Calculated properties

W18TcS35 in P3m1 by r2SCAN+rVV10 → volume per atom 17.9 Å3/atom